Computed values

Compound & Space group & Case & Theory & Electron affinity [eV] & experiment \\
\hline
m-HfO$_{2}$(010) & - & thickness t = 10.3 Å & DFT-PBEsol & 1.74 & HfO2 (phase not stated): electron affinity = 2.5 eV \\
TlBaSiH(11$\bar{2}$0) & P3m1 & thickness t = 4.5 Å & DFT (LDA) & 3.58 & - \\
MgZnO2 & - & (110) film, about 8 Å thick ({100} on the underlying cubic axes) & PBE0@PBE & 2.54 & - \\
ZnMg$_{5}$O$_{6}$(100) & C2/m & thickness t = 12.8 Å & DFT-PBEsol & 2.21 & - \\
GeSiC$_{2}$(110) & I$\bar{4}$2d & slab thickness 6.4 Å, H-passivated & DFT-PBE & 2.32 & - \\
ZrO$_{2}$(010) & Pnma & thickness t = 6.8 Å & DFT-PBEsol & 2.27 & ZrO2 (phase not stated): electron affinity = 2.5 eV \\
Al2NP & P3m1 & (11-20) surface, 8.7 Å film & SCAN & 3.80 & - \\
InBP$_{2}$ & - & film with its surfaces parallel to the (11$\bar{2}$0) planes, film thickness ~7 Å, plane indexed on the ordered lattice, Sb replacing the outermost P atoms & DFT-r2SCAN & 4.26 & - \\
SnPb$_{4}$SeTe$_{4}$(100) & Imm2 & thickness t = 4.6 Å & revPBE & 3.24 & - \\
Ga$_{3}$In$_{2}$As$_{4}$Sb(010) & Cm & thickness t = 8.4 Å & revTPSS & 3.91 & - \\
Be$_{3}$MgO$_{4}$(010) & Cm & thickness t = 4.3 Å & HSE06@PBE & 1.90 & - \\
orthorhombic BaF$_{2}$(001) & Pnma & thickness t = 16.0 Å & DFT-PBE & 0.95 & - \\
GaTiCl$_{6}$ & R3 & two-dimensional crystal, 1 layer thick & DFT-HSE06 & 4.86 & - \\
InTe & R3m & two-dimensional crystal, number of layers: 2 & PBE+D3(BJ) & 4.04 & - \\
SnHgCO(11$\bar{2}$0) & R3m & thickness t = 10.9 Å & r2SCANh & 4.72 & - \\
SnCs$_{2}$I$_{6}$ double perovskite(111) & - & thickness t = 20.0 Å & r2SCAN+D3(BJ)-ATM & 5.39 & - \\